Calculated properties

[r2SCAN] Ba1 Cu1 Ge1 [P-6m2, no. 187]: interband ε2 (3 eV) = 4.5, interband ε2 (5 eV) = 6.9
[r2SCAN] Cr2 P1 Pt8 [P4/mmm, no. 123]: interband ε2 (3 eV) = 16, interband ε2 (5 eV) = 7.3
[r2SCAN] Al3 Hf2 Ru1 [R-3m, no. 166]: interband ε2 (3 eV) = 12, interband ε2 (5 eV) = 9.0
[r2SCAN] Ca1 P2 Pd2 [P4/nmm, no. 129]: interband ε2 (0.5 eV) = 58, interband ε2 (0.75 eV) = 43, interband ε2 (1 eV) = 37, interband ε2 (1.25 eV) = 30, interband ε2 (1.5 eV) = 23, interband ε2 (2 eV) = 9.6
[r2SCAN] Nb1 Rh5 Ti6 [Immm, no. 71]: interband ε2 (3 eV) = 17, interband ε2 (5 eV) = 12
[r2SCAN] Ta4BS5 [C2/m]: interband ε2 (3 eV) = 12, interband ε2 (5 eV) = 8.0
[r2SCAN+rVV10] Ca1 F1 [P4/nmm, no. 129]: interband ε2 (0.5 eV) = 0.11, interband ε2 (0.75 eV) = 0.18, interband ε2 (1 eV) = 0.24, interband ε2 (1.25 eV) = 0.27, interband ε2 (1.5 eV) = 0.30, interband ε2 (2 eV) = 0.47
[r2SCAN] hexagonal Laves phase HoOs2: interband ε2 (0.5 eV) = 78, interband ε2 (0.75 eV) = 61, interband ε2 (1 eV) = 47, interband ε2 (1.25 eV) = 34, interband ε2 (1.5 eV) = 37, interband ε2 (2 eV) = 35
[r2SCAN] Pt1 Rh2 Zn1 [Cm, no. 8]: interband ε2 (0.5 eV) = 148, interband ε2 (0.75 eV) = 87, interband ε2 (1 eV) = 56, interband ε2 (1.25 eV) = 45, interband ε2 (1.5 eV) = 35, interband ε2 (2 eV) = 28
[r2SCAN] Mg1 P2 Pt2 Y1 [P6_3/mmc, no. 194]: interband ε2 (0.5 eV) = 43, interband ε2 (0.75 eV) = 37, interband ε2 (1 eV) = 28, interband ε2 (1.25 eV) = 24, interband ε2 (1.5 eV) = 16, interband ε2 (2 eV) = 9.0
[r2SCAN] P2 Sc2 Zr1 [P4/mbm, no. 127]: interband ε2 (0.5 eV) = 50, interband ε2 (0.75 eV) = 33, interband ε2 (1 eV) = 22, interband ε2 (1.25 eV) = 15, interband ε2 (1.5 eV) = 13, interband ε2 (2 eV) = 16
[r2SCAN] Au1 La1 Mg1 Pt1 [R3m, no. 160]: interband ε2 (3 eV) = 16, interband ε2 (5 eV) = 5.7